Relaxed structures from a DFT study of these cases:
- tetrakis(ethylmethylamido)hafnium adsorbed on hydroxylated monoclinic HfO2(-111), with 2.3 terminal OH and 2.3 bridging OH per nm²
- the reaction O-H* + Hf(NEtMe)4 → O-Hf(NEtMe)3* + HNEtMe (Hf(NEtMe)4 = tetrakis(ethylmethylamido)hafnium) on hydroxylated monoclinic HfO2(-111), with 2.3 terminal OH and 2.3 bridging OH per nm²
- the reaction Hf(NEtMe)4 → Hf(NEtMe)3* + NEtMe* (with further changes of bonds; Hf(NEtMe)4 = tetrakis(ethylmethylamido)hafnium) on hydroxylated monoclinic HfO2(-111), with 2.3 terminal OH and 2.3 bridging OH per nm²

They can include metastable forms and reference structures, such as a clean host or a free molecule. Learned potentials proposed many of the starting structures, and made any amorphous part.

A slab (C12H44Hf37N4O78), relaxed in r2SCAN+rVV10 with the first 45 atoms held:
175
Lattice="11.8704 0 0 -4.9449 11.0328 0 0 0 35" pbc="T T F"
H 5.751 0.775 6.004
H 0.148 4.439 6
H 6.411 8.122 6.001
O 6.536 0.742 6.556
O 0.933 4.409 6.553
O 7.196 8.091 6.554
H 7.313 2.317 6.789
H 1.708 5.995 6.787
H -3.897 9.674 6.787
O 7.827 3.063 7.194
O 2.221 6.74 7.193
O -3.384 10.418 7.194
O 10.59 0.437 7.717
O 4.985 4.115 7.717
O -0.62 7.793 7.717
O 4.18 0.523 7.891
O -1.425 4.201 7.891
O 4.84 7.878 7.891
O 1.743 1.992 8.309
Hf 9.5 2.307 8.263
O 8.008 5.67 8.308
Hf 3.895 5.984 8.263
O 2.403 9.348 8.307
Hf -1.71 9.662 8.263
Hf 6.26 0.164 8.485
O 8.253 0.694 8.528
Hf 3.756 2.563 8.468
Hf 0.655 3.841 8.484
O 2.648 4.372 8.528
Hf -1.849 6.241 8.467
Hf 6.92 7.519 8.484
O -2.957 8.05 8.527
Hf 4.416 9.918 8.467
Hf 0.508 0.409 8.787
Hf 6.774 4.087 8.787
Hf 1.168 7.764 8.787
O 5.817 2.116 9.188
O 0.213 5.793 9.187
O 6.478 9.47 9.187
O -0.556 2.245 9.378
O 5.71 5.923 9.378
O 0.104 9.6 9.378
O 8.502 3.201 9.728
O 2.897 6.879 9.728
O -2.708 10.556 9.728
O 3.698 2.75 10.429
O 4.358 10.106 10.427
O -1.906 6.474 10.45
O 6.601 0.141 10.784
O 1.005 3.833 10.789
O 7.292 7.504 10.808
O 0.203 0.285 10.938
O 6.482 3.987 10.939
O 0.863 7.664 10.947
Hf 5.491 1.97 11.288
Hf -0.142 5.681 11.338
Hf 6.169 9.321 11.291
Hf -0.269 2.278 11.518
Hf 6.007 5.967 11.533
O -1.392 4.088 11.579
O 4.884 7.773 11.619
Hf 0.385 9.636 11.609
O 4.225 0.411 11.651
O 9.622 1.677 11.661
Hf 8.514 3.492 11.746
O 4.018 5.372 11.662
Hf 2.897 7.181 11.737
O -1.579 9.027 11.697
Hf -2.691 10.827 11.754
Hf 2.757 3.814 11.95
Hf 8.355 0.116 11.956
Hf -2.799 7.449 12.063
O 1.775 1.772 12.327
O 8.052 5.478 12.38
O 2.422 9.157 12.353
O 7.225 1.939 12.496
O 1.624 5.65 12.509
O -3.962 9.294 12.541
O 4.575 3.027 12.822
O 5.2 10.36 12.81
O -1.064 6.633 12.936
O -0.27 2.592 13.533
O 5.997 6.221 13.558
O 0.354 9.855 13.658
O 8.804 3.475 13.881
O 3.17 7.215 13.908
O 2.419 3.696 14.004
O -2.387 10.843 13.977
O 3.078 11.013 14.059
O -3.13 7.364 14.221
Hf 1.454 1.693 14.441
Hf 7.733 5.332 14.49
Hf 2.095 9.027 14.488
O 6.255 8.755 14.697
O 5.611 1.41 14.809
Hf 7.604 1.91 14.777
Hf 4.506 3.266 14.769
Hf 1.987 5.589 14.775
Hf -3.631 9.308 14.82
Hf 5.14 10.573 14.754
O 0.215 0.11 14.914
O 0.006 5.068 14.888
Hf -1.261 3.441 15.031
O 6.534 3.768 15.009
Hf 4.992 7.168 14.985
Hf -1.12 6.845 15.093
O 0.924 7.436 15.129
Hf -0.654 10.956 15.194
O 9.687 1.557 15.386
O 3.241 1.784 15.416
O 4.094 5.278 15.351
O 9.476 5.212 15.527
O 3.933 9.035 15.533
O -1.512 8.962 15.71
O 0.44 2.646 16.047
O 6.647 6.386 16.097
O 1.101 10 16.159
H 1 3.372 16.442
H 7.175 7.088 16.517
H 1.664 10.726 16.541
O 1.926 4.741 16.649
O 7.437 1.233 16.707
O 7.824 9.022 16.79
H 8.29 1.199 17.149
H 5.416 2.606 17.107
H 2.79 4.701 17.068
H 6.949 9.247 17.114
H 2.148 7.427 17.262
H -3.122 10.905 17.294
N -1.07 6.863 17.442
N 3.931 0.075 17.466
H 2.376 1.534 17.484
H -1.056 4.123 17.477
H -3.071 7.54 17.637
H 8.976 5.78 17.669
C 2.56 0.504 17.786
H 0.773 5.937 17.828
H 3.315 8.617 17.808
Hf -0.414 8.965 17.828
C 4.862 2.401 18.027
H 3.864 2.841 17.995
C -2.44 6.723 17.976
H 5.854 0.539 18.224
C 2.514 7.945 18.156
C 4.829 0.898 18.309
C -0.217 5.974 18.264
C -0.72 4.544 18.428
H 3.906 6.346 18.589
N 1.428 8.733 18.714
H 5.423 2.903 18.819
H 0.089 3.906 18.788
H 2.389 0.435 18.863
H -3.284 9.366 18.929
H -1.56 4.468 19.119
H -2.419 6.757 19.07
C 3.115 6.906 19.101
H -0.131 6.401 19.274
H 2.697 10.329 19.293
H 4.516 0.754 19.354
H 2.359 6.196 19.441
N -1.344 8.974 19.669
C 1.931 9.654 19.715
C -2.766 9.223 19.874
H 3.568 7.369 19.979
H 1.13 10.271 20.117
H -3.236 8.363 20.376
H -2.958 10.1 20.504
H 2.392 9.136 20.567
H 0.257 8.154 20.729
C -0.769 8.465 20.914
H -1.321 7.556 21.215
H -0.326 10.392 21.817
C -0.806 9.448 22.083
H -1.826 9.669 22.401
H -0.279 9.028 22.942

A slab (H12Hf36O78), relaxed in r2SCAN+rVV10 with the first 45 atoms held:
126
Lattice="11.8704 0 0 -4.9449 11.0328 0 0 0 35" pbc="T T F"
H 5.751 0.775 6.004
H 0.148 4.439 6
H 6.411 8.122 6.001
O 6.536 0.742 6.556
O 0.933 4.409 6.553
O 7.196 8.091 6.554
H 7.313 2.317 6.789
H 1.708 5.995 6.787
H -3.897 9.674 6.787
O 7.827 3.063 7.194
O 2.221 6.74 7.193
O -3.384 10.418 7.194
O 10.59 0.437 7.717
O 4.985 4.115 7.717
O -0.62 7.793 7.717
O 4.18 0.523 7.891
O -1.425 4.201 7.891
O 4.84 7.878 7.891
O 1.743 1.992 8.309
Hf 9.5 2.307 8.263
O 8.008 5.67 8.308
Hf 3.895 5.984 8.263
O 2.403 9.348 8.307
Hf -1.71 9.662 8.263
Hf 6.26 0.164 8.485
O 8.253 0.694 8.528
Hf 3.756 2.563 8.468
Hf 0.655 3.841 8.484
O 2.648 4.372 8.528
Hf -1.849 6.241 8.467
Hf 6.92 7.519 8.484
O -2.957 8.05 8.527
Hf 4.416 9.918 8.467
Hf 0.508 0.409 8.787
Hf 6.774 4.087 8.787
Hf 1.168 7.764 8.787
O 5.817 2.116 9.188
O 0.213 5.793 9.187
O 6.478 9.47 9.187
O -0.556 2.245 9.378
O 5.71 5.923 9.378
O 0.104 9.6 9.378
O 8.502 3.201 9.728
O 2.897 6.879 9.728
O -2.708 10.556 9.728
O 3.699 2.768 10.435
O -1.907 6.449 10.436
O 4.359 10.119 10.434
O 6.612 0.147 10.785
O 1.008 3.827 10.787
O 7.276 7.502 10.789
O 0.206 0.299 10.939
O 6.472 3.978 10.938
O 0.865 7.655 10.939
Hf 5.49 1.977 11.297
Hf -0.117 5.656 11.298
Hf 6.154 9.33 11.294
Hf -0.266 2.277 11.547
Hf 5.999 5.953 11.547
Hf 0.392 9.632 11.548
O 4.223 0.414 11.615
O -1.38 4.09 11.617
O 4.888 7.767 11.619
O 9.627 1.679 11.678
O 4.022 5.36 11.678
O -1.585 9.037 11.685
Hf 8.512 3.492 11.751
Hf 2.907 7.173 11.751
Hf -2.7 10.85 11.754
Hf 8.359 0.117 11.983
Hf 2.756 3.797 11.987
Hf -2.851 7.475 11.996
O 1.771 1.796 12.355
O 8.038 5.469 12.358
O 2.433 9.147 12.355
O 7.236 1.95 12.501
O 1.632 5.63 12.504
O -3.975 9.307 12.507
O 4.551 3.008 12.847
O 5.211 10.357 12.842
O -1.062 6.68 12.852
O -0.277 2.535 13.578
O 5.991 6.212 13.581
O 0.395 9.908 13.574
O 8.805 3.519 13.921
O 3.205 7.203 13.922
O -2.41 10.891 13.928
O 2.428 3.66 14.085
O -3.196 7.329 14.102
O 3.088 11.015 14.081
Hf 1.473 1.683 14.515
Hf 7.745 5.348 14.506
Hf 2.13 9.037 14.513
O 5.596 1.392 14.74
O -0.004 5.064 14.744
Hf 7.59 1.924 14.806
Hf 4.496 3.211 14.812
Hf 1.987 5.604 14.807
Hf -1.112 6.886 14.816
O 6.257 8.749 14.768
Hf -3.603 9.289 14.822
Hf 5.153 10.569 14.8
O 0.237 0.098 14.999
Hf -1.256 3.464 15.041
O 6.509 3.772 15.006
Hf 5.006 7.145 15.03
O 0.909 7.447 14.998
Hf -0.597 10.821 15.04
O -1.525 8.904 15.333
O 9.664 1.565 15.408
O 4.065 5.249 15.411
O 3.267 1.668 15.576
O -2.341 5.328 15.574
O 3.922 9.022 15.577
O 0.419 2.711 16.105
O 6.696 6.387 16.112
O 1.079 10.066 16.1
H 0.935 3.461 16.505
H 7.246 7.084 16.522
H 1.592 10.813 16.506
O 7.301 1.339 16.732
O 1.703 5.006 16.731
O -3.767 8.896 16.789
H 8.083 1.306 17.29
H 2.487 4.967 17.286
H 7.366 9.201 17.322
